optB88-vdW gives Ta12SnAu3 (Fm-3) (remark: doubtful: it includes the strain energy of another functional's geometry) a mixing energy relative to Ta$_3$Sn and Ta$_3$Au in the Pm$\bar{3}$n structure of 6.317 meV atom⁻¹.